Calculated properties

We ran SevenNet-0 (machine-learned potential) on RuCoNiSi6 (I4mm) and found that its lowest ω_opt(Γ) (< 0 if imaginary) is 58.24 cm^-1.

When ScInN2 (P4/mmm, no. 123) is calculated with PBE, the lowest ω_opt(Γ) (< 0 if imaginary) is 146.0 cm^-1.

When zincblende gallium(III) antimonide (F-43m, no. 216) (-0.75% isotropic strain within the (110) plane) is calculated with PET-OMat-S+D3(BJ) (machine-learned potential), the lowest ω_opt(Γ) (< 0 if imaginary) is 223.9 cm^-1.

We ran PBE on Sn2SSe (P4/mmm) and found that its lowest ω_opt(Γ) (< 0 if imaginary) is -87.12 cm^-1.

When YIn2GaN4 (Cm, no. 8) is calculated with PET-MAD-S 1.6+D3(BJ) (machine-learned potential), the lowest ω_opt(Γ) (< 0 if imaginary) is 88.18 cm^-1.

When MoRu2Al (Fm-3m, no. 225) is calculated with MACE-MPA-0 (machine-learned potential), the lowest ω_opt(Γ) (< 0 if imaginary) is 107.0 cm^-1.

When SnSi3 (R3m) (+3% uniaxial strain along [0001]) is calculated with RPBE, the lowest ω_opt(Γ) (< 0 if imaginary) is 88.99 cm^-1.

When InGaS2 (P-6m2) is calculated with SevenNet-l3i5+D3(BJ) (machine-learned potential), the lowest ω_opt(Γ) (< 0 if imaginary) is 17.02 cm^-1.

We ran PBEsol on CuO (copper(II) oxide) (P42/mmc, no. 131) and found that its lowest ω_opt(Γ) (< 0 if imaginary) is 167.2 cm^-1.

When B2 MgSc (Pm-3m, no. 221) (-2% [110] uniaxial strain) is calculated with LDA, the lowest ω_opt(Γ) (< 0 if imaginary) is 272.9 cm^-1.

When TiSi (titanium monosilicide) (Cmmm, no. 65) (+2.25% isotropic strain within the (001) plane) is calculated with PBE, the lowest ω_opt(Γ) (< 0 if imaginary) is 121.8 cm^-1.

We ran PET-OMat-S+D3(BJ) (machine-learned potential) on wurtzite GaAs (P63mc) (-2.4% biaxial strain in the (0001) plane) and found that its lowest ω_opt(Γ) (< 0 if imaginary) is 46.88 cm^-1.

We ran PBE on an ultrathin sheet of AuBr (gold monobromide) (-1% in-plane biaxial strain) and found that its lowest ω_opt(Γ) (< 0 if imaginary) is 32.11 cm^-1.

When an ultrathin sheet of MoSTe (+1.5% in-plane biaxial strain) is calculated with Stillinger-Weber (force field), the lowest ω_opt(Γ) (< 0 if imaginary) is 157.1 cm^-1.

When SnSiO4 (P-3m1, no. 164) is calculated with SevenNet-0 (machine-learned potential), the lowest ω_opt(Γ) (< 0 if imaginary) is -249.5 cm^-1.

We ran r²SCAN on B2 CoFe (Pm-3m) (-3% uniaxial strain along [110]) and found that its lowest ω_opt(Γ) (< 0 if imaginary) is 268.4 cm^-1.

When SnHfGe2 (R3m) is calculated with MACE-MPA-0 (machine-learned potential), the lowest ω_opt(Γ) (< 0 if imaginary) is 19.56 cm^-1.

When Sr2ZnN2 (I4/mmm, no. 139) (-1% isotropic strain within the (001) plane) is calculated with PBE, the lowest ω_opt(Γ) (< 0 if imaginary) is 108.8 cm^-1.

When B2 CuPd (Pm-3m, no. 221) ((001) plane strained biaxially by +2%, remaining dimensions unchanged) is calculated with PBEsol, the lowest ω_opt(Γ) (< 0 if imaginary) is 201.1 cm^-1.

When LuYAl2O6 (P-3m1, no. 164) is calculated with PBEsol, the lowest ω_opt(Γ) (< 0 if imaginary) is 96.18 cm^-1.

When an ultrathin sheet of C (carbon) (-1% in-plane uniaxial strain perpendicular to the shortest lattice vector) is calculated with LCBOP (force field), the lowest ω_opt(Γ) (< 0 if imaginary) is 817.5 cm^-1.

When Ba2GaTaO6 (P4/mmm, no. 123) (+1.2% isotropic strain within the (100) plane) is calculated with MACE-MPA-0 (machine-learned potential), the lowest ω_opt(Γ) (< 0 if imaginary) is -83.73 cm^-1.

We ran PBEsol on rutile SnO2 (P42/mnm) (+3% uniaxial strain along [001]) and found that its lowest ω_opt(Γ) (< 0 if imaginary) is 110.2 cm^-1.

We ran PET-OMat-S (machine-learned potential) on MnZn3 (Pm-3m, no. 221) (remark: not the ground state) and found that its lowest ω_opt(Γ) (< 0 if imaginary) is 156.6 cm^-1.